Crystal  Space group  Theory  Remark  Highest phonon wavenumber at q = 0 (without LO–TO splitting) [1/cm]
BiMgSc  P4/nmm, no. 129  DFT (PBEsol)  without LO-TO splitting  249